Calculations on a 4-atom Ag cluster on bare TiN(100) (lowest flat-lying form) with r2SCAN+rVV10 yield a shortest Ag-Ag distance within the cluster of 2.70 Å, a shortest distance to a surface N atom of 2.52 Å, a net Bader charge on the cluster of -0.67 e, a net Hirshfeld spin moment on the cluster of 0.0 μB and an adhesion energy against the free cluster frozen in this shape (positive if bound) of 3.64 eV.
With r2SCAN+rVV10, we obtain for Ag5/Al(111) (lowest heaped or upright form) a shortest Ag-Ag distance within the cluster of 2.75 Å, a shortest distance to a surface Al atom of 2.63 Å, a net Hirshfeld spin moment on the cluster of 0.0 μB and an adhesion energy against the free cluster frozen in this shape (positive if bound) of 7.10 eV.